DFT results

r2SCAN predicts that As2NiZr2 (No. 194) has a net spin moment of 0.00 μ_B/atom.

HSE06 predicts that InRbTe2 (No. 140) has a net spin moment of 0.00 μ_B/atom.

r2SCAN predicts that InSbO4·H2O (No. 2) has a net spin moment of 0.00 μ_B/atom.

r2SCAN+U gives Ga2O4V (No. 74) a net spin moment of 0.00 μ_B/atom.